{"compound": "O vacancy in the interfacial region between Al2O3 and the As-terminated In0.5Ga0.5As(001) substrate", "system": "5.2 Å into the amorphous Al2O3 from interface 1, the upper As-terminated (001) face of In0.5Ga0.5As against Al2O3", "method": "r²SCAN", "remark": "one site in one model; shallow levels aren't counted; a lower structure may be missing", "stable charge across the gap of In0.5Ga0.5As [e]": 2}